DFT results

- OH-terminated α-quartz SiO$_{2}$(0001) (9.7 geminal OH per nm²) after uptake of 5.6 HF per nm², 1.44 nm^2 surface supercell: r2SCAN+rVV10 (remark: from a provisional projection) mean F-Si ICOHP for added F bonded to 1 Si -8.35 eV, mean ICOBI per F–Si bond, added F with 1 Si neighbours 0.60